{"compound": "HfRh2Zn", "space_group": "P4/mmm, #123", "system": "neutral vacant Zn site, 32-atom cell, chemical potentials of the pure elements", "method": "rev-vdW-DF2", "remark": "doubtful: it includes the strain energy of another functional's geometry", "formation enthalpy [eV]": 2.3}
{"compound": "Nb4ZnSnC2", "space_group": "P-6m2", "system": "neutral Zn-on-Sn antisite, 32-atom cell, from the pure elements", "method": "r2SCAN", "remark": "doubtful", "formation enthalpy [eV]": -0.4}
{"compound": "Ti3Pd4", "space_group": "R-3", "system": "neutral Ti-on-Pd antisite (14-fold site), 28-atom cell, Pd-rich", "method": "vdW-DF3-opt2", "remark": "doubtful: it includes the strain energy of another functional's geometry", "formation enthalpy [eV]": 2.2}
{"compound": "Ru2TaTi", "space_group": "Cmmm, #65", "system": "neutral vacant Ru site (8-fold site), 24-atom cell, chemical potentials of the pure elements", "method": "SevenNet-l3i5 (machine-learned potential)", "formation enthalpy [eV]": 2.0}